| Crystal | Space group | Theory | Remark | E_form [eV/atom] | experimental value |
|---|---|---|---|---|---|
| In2Te3 | Cc | LDA | - | -0.24 | In2Te3 (F-43m): formation enthalpy -191.7 kJ/mol |
| Zr10AlIn6Sn | P-31m | AM05 | doubtful: it includes the strain energy of another functional's geometry | -0.38 | - |
| Na3AuO | Pm-3m | SevenNet-0 (machine-learned potential) | - | -0.86 | - |
| CsCuTiN2 | P-4m2 | RPBE | doubtful: it includes the strain energy of another functional's geometry | -0.34 | - |
| Co3TeO6 | R3 | PBEsol | not the ground state | -0.80 | - |
| In2Au3Sb5 | R3m | PET-OMat-S (machine-learned potential) | - | 0.04 | - |
| Al4C2Si | R3m | r2SCAN | doubtful: it includes the strain energy of another functional's geometry | 0.15 | - |
| Eu2SrCo6P6 | Immm | PBE+U | - | -0.86 | - |
| Zr8FeCo3 | C222 | PBE | - | -0.24 | - |
| Mo2Se3Te | Imm2 | LDA | doubtful: it includes the strain energy of another functional's geometry | -0.59 | - |
| K2Cu2Cl3Br3 | Cm | PBEsol | - | -1.06 | - |
| MgGe2SiO5 | P3m1 | r2SCAN | doubtful: it includes the strain energy of another functional's geometry | -1.58 | - |
| VIr4B2P | I4/mcm | PBE | - | -0.16 | - |
| K2CdZnBi2 | P-6m2 | PBEsol | - | -0.25 | - |
| HfZr3O8 | R-3m | PBE | - | -3.39 | - |
| Ta3WVC5 | Imm2 | SCAN | doubtful: it includes the strain energy of another functional's geometry | -0.39 | - |
| BiSbS4 | P-6m2 | PBEsol | doubtful: it includes the strain energy of another functional's geometry | 0.05 | - |
| SrLaMn3O7 | P2_1 | PBE+U | - | -2.56 | - |
| Bi5SbSe6 | P3m1 | LDA | doubtful: it includes the strain energy of another functional's geometry | -0.27 | - |
| NiFe | Fmmm | PBE | doubtful: it includes the strain energy of another functional's geometry | -0.01 | - |
| Na4Au2CS | Amm2 | PBEsol | - | -0.10 | - |
| Th3Si2 | P4/mbm | PBEsol | - | -0.69 | formation enthalpy -284.9 kJ/mol (tetragonal, 298 K) |
| AgCu2Sn | P3m1 | PBE+D3(BJ) | doubtful: it includes the strain energy of another functional's geometry | 0.09 | - |
| Zr2TiO6 | P-3m1 | LDA | doubtful: it includes the strain energy of another functional's geometry | -3.70 | - |
| PbBe4SSe4 | Imm2 | PBE+SOC | doubtful: it includes the strain energy of another functional's geometry | -0.62 | - |
| NbReB4 | P-6m2 | LDA | - | -0.40 | - |
| Cs2PdI6 | I4/mmm | MS2 | doubtful: it includes the strain energy of another functional's geometry | -1.00 | - |
| Ta3AlC2 | P63/mmc | PBEsol | - | -0.64 | - |
| Cd3SnTe4 | Imma | TPSS | doubtful: it includes the strain energy of another functional's geometry | -0.30 | - |
| CsLi2CuO2 | I4/mmm | MACE-MPA-0 (machine-learned potential) | - | -1.30 | - |
| Mg2ZnO3 | P63mc | PBEsol | - | -2.30 | - |
| Mn4SnN4 | P-43m | PBE | doubtful: it includes the strain energy of another functional's geometry | -0.03 | - |